Simulation summary

[r²SCAN] single arsenic vacancy near the interface of fully strained In0.5Ga0.5P on (001)-oriented GaAs, distance from interface 1 into GaAs = 4.9 Å, 4 bonds to Ga (remark: one site in one model; a metastable level in HSE06; the same calculation in HSE06 missed its lab check): transition level above valence band of GaAs (+1/0) = 0.48 eV, transition level above valence band of GaAs (0/-1) = 0.45 eV
[HSE06] near-interface H_i at the GaAs(110)/HfO2 interface, 5.4 Å into the amorphous HfO2 from interface 1, the upper (110) face of GaAs against HfO2, bonded to 1 O at charge +1, bonded to 2 Hf at charge -1 (remark: one site in one model; one charge is only metastable; the H stays a proton, with its electrons on the stack's own atoms; this method missed its lab check): transition level above valence band of GaAs (+1/0) = 1.60 eV, transition level below conduction band of GaAs (+1/0) = -0.35 eV, transition level above valence band of amorphous HfO2 (+1/0) = 5.01 eV, transition level below conduction band of amorphous HfO2 (+1/0) = 0.55 eV, transition level above valence band of GaAs (0/-1) = -1.33 eV, transition level below conduction band of GaAs (0/-1) = 2.57 eV
[TASK] V_Ga close to the interface of Al2O3 on the Ga-terminated (001) face of GaAs, 0.8 Å deep in GaAs, measured from interface 1 (upper cation-terminated (001) face of GaAs against Al2O3), 2 As + 2 O neighbours (remark: one site in one model; the same calculation in HSE06 missed its lab check): transition level above valence band of GaAs (-1/-2) = 1.11 eV, transition level above valence band of GaAs (-2/-3) = 1.19 eV
[r²SCAN] interstitial H near the interface of pseudomorphic Al0.25Ga0.75As on GaAs(001), 5.7 Å into the GaAs from interface 1, bonded to 1 As + 1 Ga at charge +1, bonded to 1 Ga at charge -1 (remark: one site in one model; one charge is only metastable; the same calculation in HSE06 missed its lab check): transition level above valence band of GaAs (+1/0) = 0.96 eV